First-principles data

GaSiSe3 (space group P-31m)
functional: r²SCAN+rVV10
elastic shear modulus: 19 GPa
Young's modulus of elasticity: 49 GPa

intermetallic Ti4Ta2Nb5 (space group P-1)
functional: DFT (r2SCAN)
elastic shear modulus: 32 GPa
Young's modulus of elasticity: 90 GPa

intermetallic GdCu5In (space group Pnma)
functional: DFT (r2SCAN)
elastic shear modulus: 39 GPa
Young's modulus of elasticity: 106 GPa

ZrTi5C3 (space group C2/m)
functional: DFT-PBEsol
elastic shear modulus: 101 GPa
Young's modulus of elasticity: 258 GPa